Calculated properties

compound  symmetry  case  method  remark  substitution energy [eV]
lautite (CuAsS)  -  arsenic-site antimony, 1 of 8 replaced  PET-OMat-S (machine-learned potential)  -  0.13
bcc Li  -  hafnium substitutional, 1 of 54 replaced  PW91  -  2.13
Sc2InAl2N5  R3m, No. 160  indium-site zinc, 1 of 4 replaced  PET-OMAD-S (machine-learned potential)  -  0.11
CoAl2O4  Fd-3m, No. 227  cobalt-site gold, 1 of 4 replaced  vdW-DF  doubtful: it includes the strain energy of another functional's geometry  3.77
Li2O  R-3m, No. 166  lithium-site cadmium, (111)-oriented, in-plane biaxial strain of +1.6%, 1 of 16 sites doped  PBEsol  -  4.87
Ge3Si3P4As2  -  arsenic-site tin (next to 2 Ge and 1 Si) in a sheet, 1 of 6 replaced  PBEsol  doubtful  1.08
ZrCoNiSi2  I-4m2  Sc substituting for Zr, 1 in 5  r2SCAN  doubtful: it includes the strain energy of another functional's geometry  0.14
In2AlGaSb3As  P1  Si substituting for In (next to 1 As and 3 Sb), 1 in 8  LDA  doubtful: it includes the strain energy of another functional's geometry  1.03
In4AlAsSb4  Cm  Hg substituting for In (site 1 of 4), 1 in 12  PBEsol  -  0.61
CdSnS3  R32, No. 155  tin-site hafnium, 1 of 6 replaced  MACE-MPA-0 (machine-learned potential)  -  -3.47
osbornite (TiN)  -  nitrogen-site carbon, 1 of 16 replaced  SevenNet-l3i5 (machine-learned potential)  -  1.70
GeSb2Te4  R-3m  Mg substituting for Sb, 1 in 8  PET-MAD-S 1.6 (machine-learned potential)  -  -1.17
LiBiCl6  R-3, No. 148  lithium-site nickel, 1 of 4 replaced  PBEsol  -  1.73
Hf2N2S  P63/mmc  F substituting for S, 1 in 6  PBEsol  -  -0.86
alpha-Li3BN2  -  boron-site germanium, 1 of 4 replaced  PET-OMat-S (machine-learned potential)  -  4.26
Re3Al  Cmcm, No. 63  aluminum-site gallium, 1 of 6 replaced  WC  doubtful: it includes the strain energy of another functional's geometry  0.27
In3Al2AsSb4  Cm, No. 8  indium-site lead (site 2 of 3), 1 of 9 replaced  MACE-MPA-0 (machine-learned potential)  -  0.72
Ti2Ga  P63/mmc  Zn substituting for Ga, 1 in 12  LDA  -  0.99
NbC  F-43m, No. 216  niobium-site aluminum, 1 of 16 replaced  PET-OMAD-S (machine-learned potential)  -  0.70
Zr3Nb2Ga3  P63/mcm  Sn substituting for Ga, 1 in 12  r2SCAN+rVV10  doubtful: it includes the strain energy of another functional's geometry  0.02
W3GeSi5  Cm, No. 8  silicon-site gallium (site 5 of 5), 1 of 15 replaced  PBEsol  -  0.58
MoGeSi  I4mm  Sb substituting for Ge, 1 in 9  PBEsol  -  1.31
HfZrNbN3  C2, No. 5  zirconium-site tantalum, 1 of 5 replaced  PBE  -  1.64
GaAlAsSb  Pmm2, No. 25  gallium-site cadmium, 1 of 8 replaced  PBEsol  doubtful: it includes the strain energy of another functional's geometry  0.74
KPt2Se3  R-3m, No. 166  platinum-site copper (6-fold site), 1 of 8 replaced  PW91  doubtful: it includes the strain energy of another functional's geometry  1.57
Co2NiSi6  P-3m1, No. 164  nickel-site zinc, 1 of 4 replaced  MACE-MPA-0 (machine-learned potential)  -  3.10
CdInAlO4  Imma  Tl substituting for Cd, 1 in 4  r2SCAN  doubtful: it includes the strain energy of another functional's geometry  1.78
Sb2As2Se3Te3  Cm, No. 8  selenium-site iodine (site 1 of 3), 1 of 9 replaced  PBE+D3  doubtful: it includes the strain energy of another functional's geometry  0.28
AgAl5  C2/m, No. 12  silver-site cadmium, 1 of 6 replaced  PBEsol  -  0.61
InGaSe2  R3m, No. 160  selenium-site tellurium (next to 3 In), 1 of 14 replaced  r2SCAN+D4  doubtful: it includes the strain energy of another functional's geometry  0.68
MgCdTe2  P-4m2  Bi substituting for Te, 1 in 16  PBEsol  -  2.29
NbMo3Se8  Pmm2, No. 25  selenium-site tellurium (site 3 of 4), 1 of 16 replaced  PET-OMAD-S (machine-learned potential)  doubtful: it includes the strain energy of another functional's geometry  0.66